Computed values

1. gamma′-Ni3Al (Pm-3m, no. 221): DFT (r2SCAN) (remark: doubtful: it includes the strain energy of another functional's geometry) ΔHf -0.4 eV per atom; vs measured: formation enthalpy -153.1 kJ/mol (cubic, 298 K)
2. MgPtAs (F-43m, no. 216): DFT (PBEsol) average volume per atom 18 Å3/atom
3. In2MnNiO6 (P21/c), (010) surface, 8.0 Å film: vdW-DF2 (remark: doubtful: it includes the strain energy of another functional's geometry) surface energy 1.2 J/m²
4. BaO, film with its surfaces parallel to the (10-10) planes, about 8 Å thick, with Sr for the outermost Ba: PBEsol+SOC VBM depth below vacuum 3.2 eV
5. AgMnSe2 (P-3m1, no. 164), neutral antisite Mn on the Ag sublattice (Mn_Ag), 36-atom cell, from the pure elements: r²SCAN+rVV10 ΔEf -1.4 eV
6. thortveitite-type Y2Si2O7: DFT (PBEsol) ΔHf -3.3 eV per atom
7. YAgS2(100) (P2/m, no. 10), 13.0 Å film: DFT (LDA) (remark: doubtful: it includes the strain energy of another functional's geometry) surface energy 0.5 J/m²
8. V3S4 (C2/m, no. 12): PBEsol+SOC (remark: not the ground state) net magnetization 0.3 μB/atom
9. B2NP(100) (Pmn2_1, no. 31), 4.3 Å film: hybrid DFT (HSE06) EA 4.8 eV
10. Sc2In2GaN5 (R-3m), neutral Sc-on-In antisite, 30-atom cell, from the pure elements: r²SCAN+rVV10 (remark: doubtful: it includes the strain energy of another functional's geometry) ΔEf -4.4 eV
11. PdCuIn4 (I422), neutral Pd vacancy, 24-atom cell: mBEEF (remark: doubtful) average DOS within approximately ±0.4 eV of the Fermi level 0.374 states/eV per atom
12. WHg2TlF6(010) (Immm, no. 71), 7.8 Å film: DFT (PBEsol) calculated band gap Eg 0.0 eV
13. hexagonal Ga2S3 (P61): PBEsol+D3 (remark: doubtful: it includes the strain energy of another functional's geometry) ΔHf -0.8 eV per atom; vs measured: Ga2S3 (Cc): formation enthalpy -122.8 kcal/mol (298 K)
14. Co3PdNi2 (P3m1, no. 156): EAM (force field) lowest zone-center optical phonon frequency (negative if imaginary) 59.13 cm⁻¹
15. Ca8Mg3Zn3 (Amm2, no. 38): DFT (r2SCAN) average volume per atom 30 Å3/atom
16. CrIr2Rh (Ama2, no. 40): r²SCAN-L (remark: doubtful: it includes the strain energy of another functional's geometry) ΔHf -0.2 eV per atom
17. RbGeSbBr6 (P312), (11-20) surface, 7.2 Å film: hybrid DFT (HSE06) EA 3.3 eV
18. CoPd2Al3 (P4/mmm, no. 123), Ru on the Co site (Ru_Co), 1 in 4: DFT (PBEsol) ΔE_sub -0.4 eV
19. YbAl2Ge2 (P-3m1, no. 164), neutral antisite Al on the Yb sublattice (Al_Yb), 30-atom cell, from the pure elements: PET-OMat-S (machine-learned potential) (remark: doubtful: it relaxed to a cell whose proportions differ from the given one's by over 8%) ΔEf 2.3 eV
20. MoMnFeGa (F-43m, no. 216): DFT (LDA) average DOS within approximately ±0.2 eV of the Fermi level 0.317 states/eV per atom, average Fermi velocity 2.650 10⁵ m/s
21. Ta3Re3S11Cl (P-1), far pair: r²SCAN+D3(BJ) shortest Cl–Cl distance 4.824 angstrom
22. Cr3TeSe8 (P-3m1, no. 164): r²SCAN+rVV10 (remark: doubtful: it includes the strain energy of another functional's geometry) mixing energy relative to TeSe2 and CrSe2 in the P-3m1 structure -0.144 meV/atom
23. Pt3Au2 (R-3m): EAM (force field) average volume per atom 17 Å3/atom
24. monoclinic WO3 (P2_1/c, no. 14), Co on the W site (Co_W) (site 1 of 2), 1 in 8: DFT (PBEsol) total magnetic moment per cell 3 μ_B, max. atomic spin moment ms 1.314 μ_B